Computed values

Task: estimate the DFT (PBEsol) result for RuRh₃Ni₂ (space group C2/m, #12).
Answer: unit-cell parameter a 4.558 Å, unit-cell edge length b 7.834 Å, cell length c 4.492 Å, density 11.61 g/cm^3, average nearest-neighbor distance ⟨d_NN⟩ 2.575 Å and β (conventional cell) 109.9 deg

Task: estimate the DFT-LDA result for Na_{Mg} in CaMg₃O₈ (space group R3̄, #148) (1 in 12).
Answer: unit-cell parameter a 6.914 Å, cell length c 8.585 Å, average distance from the impurity site to the 6 nearest atoms 2.210 Å and atomic volume change ΔΩ/Ω_0 0.781 %

Q: What does PBE+D3(BJ) give for WMoSSe₃ (space group Pmn2₁, #31)?
A: The unit-cell parameter a is 3.247 Å, the unit-cell edge length b is 12.64 Å, the cell length c is 5.618 Å, the density is 7.905 g/cm^3, the average nearest-neighbor distance ⟨d_NN⟩ is 2.489 Å and the mean Se–neighbor distance (3 nearest neighbors) is 2.531 Å.

Task: estimate the DFT (PBEsol) result for Heusler Ni₂ZnGe.
Answer: unit-cell parameter a 5.728 Å

Q: What does PBE+D3(BJ) give for As_{Se} in TiMoSe₂Te₂ (space group P6̄m2, #187) (under -0.8% of biaxial strain in the (0001) plane (on the ordered crystal's own axes), 1 in 8)?
A: The unit-cell parameter a is 3.381 Å, the cell length c is 13.24 Å, the average distance from the impurity site to the 3 nearest atoms is 2.560 Å and the atomic volume change ΔΩ/Ω_0 is -0.865 %.

Q: What does DFT (PBEsol) give for W substituting for V in VFeBi (space group F-43m) (1 in 8)?
A: The unit-cell parameter a is 5.871 Å, the average distance from the impurity site to the 4 nearest atoms is 2.513 Å and the atomic volume change ΔΩ/Ω_0 is 0.707 %.

Task: estimate the r2SCAN meta-GGA result for HfZrO₄ (space group P4̄m2, #115).
Answer: unit-cell parameter a 3.589 Å and cell length c 5.216 Å

Q: What does DFT (PBEsol) give for Ba₂ZrTiO₆ (space group P4mm, #99)?
A: The unit-cell parameter a is 5.739 Å and the cell length c is 4.174 Å.